transition state of the gas-phase ligand exchange Cu(acac)2 + AlH3 → CuH(acac) + AlH2(acac), doublet path, step 1 of 2; acac: acetylacetonate by ωB97X-D3(BJ) → imaginary frequency ν‡ (absolute value) 63 cm^-1, length of the additional Cu-Al bond between the two reactants 2.74 Å, Mayer bond order of the extra copper–aluminum bond connecting the two reactant fragments 0.16, sum of Hirshfeld charges on the atoms of the first reactant 0.27 e, spin density summed over the first reactant's atoms 0.98
transition state of the gas-phase abstraction Rh(Me-amd)(CO)2 + H → Rh(CH3NC(CH2)NCH3)(CO)2 + H2, doublet path; Me-amd: N,N'-dimethylacetamidinate by ωB97X-D3(BJ) → imaginary frequency ν‡ (absolute value) 1500 cm^-1, sum of Hirshfeld charges on the atoms of the first reactant 0.00 e, spin density summed over the first reactant's atoms 0.56
gas-phase transition state leading from HfI4 + HOSiH2OSiH2OH to Hf(OSiH2OSiH2OH)I3 + HI, singlet path, step 2 of 2; path: proton relay through the neighboring OH; second reactant: a molecular model of a pair of neighbouring silanols; surface modeled: silica by ωB97X-D3(BJ) → imaginary frequency ν‡ (absolute value) 423 cm^-1, sum of Hirshfeld charges on the atoms of the first reactant -0.04 e
transition state of the gas-phase ligand exchange Rh(cod)Cp + AlCl3 → Rh(cod)Cl + AlCpCl2, singlet path, step 1 of 2; cod: 1,5-cyclooctadiene by ωB97X-D3(BJ) → imaginary frequency ν‡ (absolute value) 38 cm^-1, sum of Hirshfeld charges on the atoms of the first reactant 0.35 e
gas-phase transition state leading from HfI4 + SiF(OSiH3)3 to HfFI3 + SiI(OSiH3)3, singlet path; second reactant: a molecular model of a fluoride; surface modeled: silica by ωB97X-D3(BJ) (remark: another of the model's groups binds in the highest saddle, which may lie too low) → imaginary frequency ν‡ (absolute value) 80 cm^-1, length of the additional Hf-O bond between the two reactants 2.29 Å, Mayer bond order of the extra hafnium–oxygen bond connecting the two reactant fragments 0.32, sum of Hirshfeld charges on the atoms of the first reactant -0.02 e
transition state of the gas-phase reaction Mo(MeCp)(CO)(NO) + SiH3OH → MoH(OSiH3)(MeCp)(CO)(NO), singlet path; second reactant: a molecular model of a lone silanol, in its smallest model; surface modeled: silica by ωB97X-D3(BJ) → imaginary frequency ν‡ (absolute value) 1342 cm^-1, length of the additional C-H bond between the two reactants 1.72 Å, Mayer bond order of the extra carbon–hydrogen bond connecting the two reactant fragments 0.22, sum of Hirshfeld charges on the atoms of the first reactant 0.19 e
transition state of the gas-phase reaction RuCp2 + Si(NH2)4 → Ru(NH2)Cp + Si(NH2)3(cyclo[CHCHCHCHCH]), singlet path, step 1 of 2; second reactant: a molecular model of an amino group; surface modeled: silicon nitride by ωB97X-D3(BJ) (remark: another of the model's groups binds in the highest saddle, which may lie too low) → imaginary frequency ν‡ (absolute value) 107 cm^-1, sum of Hirshfeld charges on the atoms of the first reactant 0.17 e
transition state of the gas-phase ligand exchange Ni(CH2CHCH2)Cp + AlCl3 → NiCpCl + Al(CH2CHCH2)Cl2, singlet path, step 1 of 2 by ωB97X-D3(BJ) (remark: spin-contaminated) → imaginary frequency ν‡ (absolute value) 126 cm^-1, length of the additional Ni-Al bond between the two reactants 2.79 Å, Mayer bond order of the extra nickel–aluminum bond connecting the two reactant fragments 0.13, sum of Hirshfeld charges on the atoms of the first reactant 0.34 e, magnitude of the net spin population on the first reactant's atoms 0.01
the transition state of the gas-phase silylation SnCl4 + SiH4 → Sn(SiH3)Cl3 + HCl, singlet path by ωB97X-D3(BJ) → imaginary frequency ν‡ (absolute value) 1270 cm^-1, length of the additional Sn-H bond between the two reactants 1.98 Å, Mayer bond order of the extra tin–hydrogen bond connecting the two reactant fragments 0.20, sum of Hirshfeld charges on the atoms of the first reactant -0.16 e
the transition state of the gas-phase ligand exchange AlH(CH3)2 + SiH2Cl2 → AlH2(CH3) + SiHCl2CH3, singlet path by ωB97X-D3(BJ) → imaginary frequency ν‡ (absolute value) 151 cm^-1, length of the additional Al-Si bond between the two reactants 2.59 Å, Mayer bond order of the extra aluminum–silicon bond connecting the two reactant fragments 0.30, sum of Hirshfeld charges on the atoms of the first reactant 0.09 e
transition state of the gas-phase protolysis Rh(CH2CHCHCH2)Cp + N2H4 → Rh(CH2CHCHCH2)(NH2NH) + CpH, singlet path by ωB97X-D3(BJ) → imaginary frequency ν‡ (absolute value) 1375 cm^-1, sum of Hirshfeld charges on the atoms of the first reactant -0.11 e
transition state of the gas-phase reaction RuCp2 + Si(CH3)(OSiH3)3 → Ru(CH3)Cp + Si(OSiH3)3(cyclo[CHCHCHCHCH]), singlet path; second reactant: a molecular model of a methyl; surface modeled: a low-k organosilicate by ωB97X-D3(BJ) (remark: another of the model's groups binds in the highest saddle, which may lie too low) → imaginary frequency ν‡ (absolute value) 405 cm^-1, length of the additional Ru-Si bond between the two reactants 2.93 Å, Mayer bond order of the extra ruthenium–silicon bond connecting the two reactant fragments 0.13, length of the additional Ru-O bond between the two reactants 2.15 Å, Mayer bond order of the extra ruthenium–oxygen bond connecting the two reactant fragments 0.21, sum of Hirshfeld charges on the atoms of the first reactant 0.28 e
transition state of the gas-phase reaction Hf(CH3O)(MeCp)2(CH3) + cyclo[OSiH2OSiH2] → Hf(OSiH2OSiH2OCH3)(MeCp)2(CH3), singlet path, step 2 of 2; second reactant: a molecular model of a siloxane ring of two Si; surface modeled: silica by ωB97X-D3(BJ) → imaginary frequency ν‡ (absolute value) 56 cm^-1, sum of Hirshfeld charges on the atoms of the first reactant 0.22 e
the transition state of the gas-phase ligand exchange SiH2I2 + SiH2Cl2 → SiH2ClI + SiH2ClI, singlet path by ωB97X-D3(BJ) → imaginary frequency ν‡ (absolute value) 93 cm^-1, sum of Hirshfeld charges on the atoms of the first reactant 0.19 e
the transition state of the gas-phase protolysis Rh(acac)3 + HI → Rh(acac)2I + Hacac, singlet path; Hacac: acetylacetone (enol), acac: acetylacetonate by ωB97X-D3(BJ) → imaginary frequency ν‡ (absolute value) 106 cm^-1, sum of Hirshfeld charges on the atoms of the first reactant 0.37 e
gas-phase transition state [Al(CH3)3···Si(OH)(OSiH3)3]‡ leading to Al(OSi(OSiH3)3)(CH3)2 + CH4, singlet path; second reactant: a molecular model of a lone silanol; surface modeled: silica by ωB97X-D3(BJ) → imaginary frequency ν‡ (absolute value) 1089 cm^-1, length of the additional Al-H bond between the two reactants 1.82 Å, Mayer bond order of the extra aluminum–hydrogen bond connecting the two reactant fragments 0.14, sum of Hirshfeld charges on the atoms of the first reactant -0.02 e
transition state of the gas-phase reaction RuO4 + Si(NH2)(OSiH3)3 → RuO3(OSi(OSiH3)3)(NH2), singlet path, step 2 of 2; second reactant: a molecular model of an amino group on oxide; surface modeled: silicon oxynitride by ωB97X-V → imaginary frequency ν‡ (absolute value) 149 cm^-1, sum of Hirshfeld charges on the atoms of the first reactant -0.03 e
transition state of the gas-phase oxygen transfer RhCp + N2O → RhOCp + N2, triplet path by ωB97X-D3(BJ) → imaginary frequency ν‡ (absolute value) 613 cm^-1, length of the additional Rh-N bond between the two reactants 2.23 Å, Mayer bond order of the extra rhodium–nitrogen bond connecting the two reactant fragments 0.35, sum of Hirshfeld charges on the atoms of the first reactant 0.34 e, spin density summed over the first reactant's atoms 1.03
gas-phase ligand-exchange TS for Zn(CH3)2 + Si2H6 → ZnH(CH3) + CH3SiH2SiH3, singlet path by ωB97X-D3(BJ) → imaginary frequency ν‡ (absolute value) 386 cm^-1, length of the additional Zn-Si bond between the two reactants 2.50 Å, Mayer bond order of the extra zinc–silicon bond connecting the two reactant fragments 0.34, sum of Hirshfeld charges on the atoms of the first reactant 0.11 e
transition state of the gas-phase reaction MoH2Cp2 + SiH3OH → MoH(OSiH3)Cp2 + H2, singlet path; second reactant: a molecular model of a lone silanol, in its smallest model; surface modeled: silica by ωB97X-D3(BJ) → imaginary frequency ν‡ (absolute value) 675 cm^-1, length of the additional Mo-H bond between the two reactants 2.33 Å, Mayer bond order of the extra molybdenum–hydrogen bond connecting the two reactant fragments 0.19, sum of Hirshfeld charges on the atoms of the first reactant 0.58 e
the transition state of the gas-phase ligand exchange RuCl4 + BH3 → RuHCl3 + BH2Cl, singlet path, step 2 of 2 by ωB97X-D3(BJ) → imaginary frequency ν‡ (absolute value) 64 cm^-1, length of the additional Ru-B bond between the two reactants 2.11 Å, Mayer bond order of the extra ruthenium–boron bond connecting the two reactant fragments 0.60, length of the additional Ru-H bond between the two reactants 1.69 Å, Mayer bond order of the extra ruthenium–hydrogen bond connecting the two reactant fragments 0.39, sum of Hirshfeld charges on the atoms of the first reactant -0.04 e
transition state of the gas-phase oxidative addition Rh(acac) + NH3 → RhH(acac)(NH2), singlet path; acac: acetylacetonate by ωB97X-D3(BJ) → imaginary frequency ν‡ (absolute value) 936 cm^-1, sum of Hirshfeld charges on the atoms of the first reactant 0.15 e
transition state of the gas-phase reaction CH3C(O)OH + SiF(OSiH3)3 → HF + Si(OSiH3)3(OC(O)(CH3)), singlet path; second reactant: a molecular model of a fluoride; surface modeled: silica by ωB97X-D3(BJ) → imaginary frequency ν‡ (absolute value) 256 cm^-1, sum of Hirshfeld charges on the atoms of the first reactant 0.21 e
transition state of the gas-phase silylation Ni(acac)2 + SiH4 → Ni(SiH3)(acac) + Hacac, triplet path; Hacac: acetylacetone (enol), acac: acetylacetonate by ωB97X-V → imaginary frequency ν‡ (absolute value) 895 cm^-1, length of the additional Ni-H bond between the two reactants 1.80 Å, Mayer bond order of the extra nickel–hydrogen bond connecting the two reactant fragments 0.18, sum of Hirshfeld charges on the atoms of the first reactant 0.07 e, spin density summed over the first reactant's atoms 1.83